First-principles data

Formula  Method  Remark  Reaction energy E_rxn, non-interacting separate adsorbates [eV]
Mo–ligand bond cleavage in Mo((CH₃)₃CN)(N(CH₃)₂)* yielding Mo(N(CH₃)₂)* + (CH₃)₃CN* on Mo(321)  optB88-vdW//rev-vdW-DF2  this method puts whole depositions too far uphill; a ligand is bound by another atom than usual  0.05
the reaction Ni(cyclo[CCHCHCHCH])* → Ni* + cyclo[CCHCHCHCH]* on Ni-terminated δ-Ni2Si(100) (axes b < a < c)  rev-vdW-DF2  this method puts whole depositions too far uphill  0.41